monoclinic Ba3 O8 P2 [P21/c] / r2SCAN meta-GGA / mean Bader charge (Ba) 1.67 e / mean Bader charge (P) 3.85 e / mean Bader charge (O) -1.59 e